Computed values

Formula & Symmetry & Functional & Volume [Å^3/atom] \\
\hline
Cd$_{3}$Pt & C2/m & r2SCAN & 18.8 \\